DFT results

Crystal, Symmetry, System, Theory, Remark, Result
4H-SiC, P63mc, "interstitial Pt, in the lowest form on its migration path", hybrid DFT (HSE06), a rival form or path lies close; not checked against measurements, "relaxation volume (charge state +2, electron reservoir at the VBM) 22.9 Å³; relaxation volume of the defect with charge +2, electron chemical potential at the CBM 23.7 Å³"
monoclinic HfO2, P21/c, "vacancy of O next to interstitial H, in its lowest form at each charge", DFT (r2SCAN), not checked against measurements, "relaxation volume (charge state -2, electron reservoir at the VBM) 3.9 Å³; relaxation volume of the defect with charge -2, electron chemical potential at the CBM 2.2 Å³"
diamond cubic Si, Fd-3m, "nearest-neighbor Te(Si)–B(Si) pair, most stable geometry for each charge state", DD-r²SCAN, -, "relaxation volume (charge state +1, electron reservoir at the VBM) -3.4 Å³; relaxation volume of the defect with charge +1, electron chemical potential at the CBM -6.1 Å³; rate of change of the formation energy with equibiaxial tensile strain in (001), charge +1, Fermi level at the top of the valence band 27 meV/%; lowest slope of formation energy vs. tensile strain among defect orientations, uniaxial stress along [110], charge +1, Fermi level at the valence band maximum 5 meV/%; max ∂E_form/∂ε for [110] uniaxial stress, tension positive, maximum taken over orientations, charge state q = +1, ε_F = VBM 20 meV/%"